Calculated properties

clean Ru(10$\bar{1}$0), MoO2Cl2 adsorbed on a full inhibitor layer of aniline (bound by aniline → C6H6N* + ½ H2; 3.3 per nm²), less one molecule per cell,, surface cell area 0.92 nm² by r2SCAN+rVV10 (remark: r2SCAN+rVV10's magnetism here may be an artefact) -> shortest distance from the molecule's Mo to the surface's Ru 2.59 Å, shortest distance from the molecule's O to the surface's Ru 2.01 Å, height of the precursor's Mo above the undisturbed layer's top heavy atom 0.2 Å, net Bader charge of the adsorbed molecule -0.97 e